## AlAsGa3Sb3 (space group Cm, #8)
PBE+D3(BJ) results
theoretical band gap E_g: 0.00 eV

## GeSi3W2 (space group Cm, #8), +2% [001] uniaxial strain, lateral dimensions fixed
r²SCAN+rVV10 results
mean density of states in a window of roughly ±0.2 eV centred on E_F: 0.090 states/eV per atom

## tetragonal WSi2 (space group I4/mmm), -2.25% biaxial strain in the (100) plane, other dimensions held
GGA-PBE results
lowest zone-centre optic mode frequency (negative when imaginary): 273.4 cm⁻¹

## PtPd2 (space group Cmmm)
WC results
remark: doubtful
mean density of states in a window of roughly ±0.4 eV centred on E_F: 1.531 states/eV per atom

## HfNiSi2 (space group Pmn21, #31), +0.5% equibiaxial strain in (001)
GGA-PBEsol results
lattice parameter a: 3.849 angstrom
b lattice parameter: 5.644 angstrom
unit-cell edge length c: 5.107 angstrom
density ρ: 8.780 g cm⁻³
mean NN distance: 2.443 angstrom
shortest Ni–neighbor distance in the first coordination shell: 2.360 angstrom

## InO3Sc (space group R32, #155)
HSE results
theoretical smallest direct gap: 4.729 eV

## IrBiS (space group Pmn21)
PET-MAD-S 1.6 (machine-learned potential) results
bulk elastic modulus: 128 GPa

## Se8Sn3Ta (space group P2/m, #10), +1% equibiaxial strain in (010)
LDA (VWN) results
mean density of states in a window of roughly ±0.4 eV centred on E_F: 0.235 states/eV per atom

## Al7As5P2 (space group R3m, #160), +1% equibiaxial strain in (0001)
GGA-PBE results
mean atomic volume: 23.1 Å³ per atom

## AuNiSn8 (space group C222, #21), -2% equibiaxial strain in (001)
r²SCAN results
mean atomic volume: 23.4 Å³ per atom

## MgHfTa2O8 (space group C2), +1% uniaxial strain along [001]
GGA-PBE results
lattice parameter a: 6.810 angstrom
b lattice parameter: 10.75 angstrom
unit-cell edge length c: 4.992 angstrom
density ρ: 8.487 g cm⁻³
mean NN distance: 1.953 angstrom
shortest Mg–neighbor distance in the first coordination shell: 2.101 angstrom

## Al2AsP (space group Pmn21, #31), -0.8% equibiaxial strain in (001)
GFN1-xTB (tight binding) results
E(ε) − E(0): 1.301 meV per atom
mean in-plane normal stress in the tension-positive convention: -1.231 GPa

## CaMgS8W2 (space group I-4, #82)
GGA-PBEsol results
mean atomic volume: 22.3 Å³ per atom

## HfNbO4 (space group I41/a, #88)
GGA-PBE results
structural energy difference relative to the R-3m form: -34.32 meV per atom

## Cr2FeTe4 (space group Fd-3m, #227)
GGA-PBEsol results
mean atomic volume: 24.1 Å³ per atom

## AlGaN2 (space group Pmn21, #31), -0.8% equibiaxial strain in (001)
GGA-PBE results
mean atomic volume: 11.1 Å³ per atom

## Mg7O8Zn (space group P2/m, #10)
GGA-PBE results
electron band mass: 0.34 m0

## Mg5PbS2Se4 (space group Cm, #8)
MACE-MPA-0 (machine-learned potential) results
ΔE_f: -1.13 eV/atom

## CaMgNb2P4 (space group P4/mmm), on the lattice of CaMgTi2P4
GGA-PBE results
remark: doubtful
mean density of states in a window of roughly ±0.2 eV centred on E_F: 0.357 states/eV per atom

## Al3As2N (space group P3m1, #156)
GGA-PBE results
ΔE_f: -0.38 eV/atom

## BaHfKNbO6 (space group F-43m, #216)
r²SCAN results
ΔE_f: -3.30 eV/atom

## CuSc2Si4Zn (space group P-4m2, #115)
PET-OMAD-S (machine-learned potential) results
lowest zone-centre optic mode frequency (negative when imaginary): 112.5 cm⁻¹

## SbNbC2, sheet, +2.4% uniaxial strain in its plane, at right angles to a shortest lattice vector
PBE+SOC results
hole effective mass (harmonic mean over directions): 0.685 m0

## P4Zn (space group P41212, #92), [100] axis strained uniaxially by +1.2%
GGA-PBEsol results
theoretical band gap E_g: 0.66 eV